Ru3W5 (space group P-4m2, no. 115) was studied in GGA-PBEsol, where its elastic constant C44 equals 89.92 GPa, its Poisson's ratio (Hill average) equals 0.334, its longitudinal speed of sound in a polycrystal equals 5.359 km/s, its transverse speed of sound in a polycrystal equals 2.676 km/s and its elastic Debye temperature equals 362.6 K.
Within MACE-MPA-0 (machine-learned potential), MoHf2 (space group Cmcm, no. 63) is found to have a bulk modulus of 144 GPa.
W5GeSi4 (space group P4/mmm) was studied in TM (remark: doubtful), where its density of states within about 0.2 eV of the Fermi level equals 0.910 states/eV per atom.
Within HISS, Ca2ZnNiRu (space group Cm) (remark: doubtful) is found to have an energy of mixing from Ca2ZnNi2 and Ca2ZnRu2 in the Immm structure of -5.648 meV/atom.
Within rSCAN, InRhNiHf (space group F-43m, no. 216) (in the HfRuRhIn lattice) is found to have a density of states within about 0.2 eV of the Fermi level of 0.649 states/eV per atom, a mean Fermi velocity of 4.403 10⁵ m/s and a largest spin moment on one atom of 0.000 μB.
Within HSE, Ni5GeAl (space group P4/mmm, no. 123) (remark: doubtful: it relaxed to a cell whose proportions differ from the given one's by over 8%) is found to have a volume of 12.0 Å³/atom.
Within r²SCAN, Sn3AgAu4 (space group Pmm2, no. 25) is found to have a lowest optical phonon at the zone centre (negative if imaginary) of 27.60 cm⁻¹.
Within rVV10, Al5Ni2IrRu2 (space group P4mm, no. 99) (uniaxial [100] strain of -1.5%) is found to have a density of states within about 0.2 eV of the Fermi level of 0.428 states/eV per atom.
Au2Sr3BaO4I2 (space group Cm, no. 8) was studied in HSEsol (remark: doubtful: it includes the strain energy of another functional's geometry), where its energy of mixing from Ba2AuO2I and Sr2AuO2I in the R-3m structure equals 5.459 meV/atom.
Within GGA-PBEsol, Cu2SrO2 (space group I4_1/amd, no. 141) (under uniaxial strain of +2% in the [001] direction, other dimensions fixed) is found to have an energy relative to the unstrained cell of 3.359 meV/atom and a uniaxial stress, positive in tension of 3.893 GPa.
MgSr2Sb2 (space group Cmc2_1, no. 36) was studied in PET-MAD-S 1.6 (machine-learned potential) (remark: without LO-TO splitting), where its top optical phonon equals 254 cm-1.
Within r²SCAN, Al2AuTi (space group P4/mmm, no. 123) is found to have a resistivity times mean free path, ρλ (in the basal plane) of 14.35 10⁻¹⁶ Ω m² and a resistivity times mean free path, ρλ (along c) of 10.49 10⁻¹⁶ Ω m².